Calculated properties

Sr2Co2O5 [Pmmm, orthorhombic] was studied in DFT (r2SCAN), where its calculated smallest direct band-gap energy Eg,dir equals 0.64 eV.
Within DFT-PBE, LiGd2SbO6 [P21/c] is found to have a V/N of 12.5 Å³ per atom.
Within DFT-PBE, Y3As2 [P4/mbm, tetragonal] is found to have a density of 5.72 g cm⁻³, an atomization energy per atom of 4.92 eV/atom and a density of states at the Fermi level of 1.03 per eV per atom.
LiMnN [F-43m, cubic] was studied in DFT (r2SCAN), where its largest atomic magnetic moment equals 3.74 μB, its volume magnetization μ0M equals 0.00 T and its FM stabilisation energy against the most favourable competing order equals -404.5 meV per magnetic atom.
Re3SbS3 [R-3, rhombohedral] was studied in DFT (r2SCAN), where its calculated energy gap equals 0.77 eV.
ThMn2AlGe [P4/nmm, tetragonal] was studied in DFT (r2SCAN), where its formation enthalpy equals -0.45 eV/atom.
Within r²SCAN+rVV10, LiCu2TaTe4 [P-42m, tetragonal] is found to have a V/N of 26.9 Å³ per atom.
Within DFT (r2SCAN), ThPt2Si2 [P4/nmm] is found to have a calculated energy gap of 0.00 eV.